Calculated properties

V_Ge center in the near-interface region of SiO₂-on-Si₀.₅Ge₀.₅(001) with Si₀.₅Ge₀.₅ strained in plane to Si, 3.7 Å into the Si0.5Ge0.5 from interface 1, at a site bonded to 1 Ge + 3 Si / DFT-r2SCAN (remark: one site in one model; the same calculation in HSE06 missed its lab check) / energy of the 0/-1 transition level relative to the valence-band edge of Si₀.₅Ge₀.₅: 0.29 eV